- Ge2Si4WZr2 (C222, no. 21): PET-MAD-S 1.6 (machine-learned potential) Hill shear modulus 107.7 GPa, E_Hill 255.7 GPa, Hill-averaged Poisson ratio 0.187, polycrystalline longitudinal sound velocity 6.205 km/s, speed of sound (shear waves, polycrystal) 3.851 km/s, Debye temperature from elastic constants 503.2 K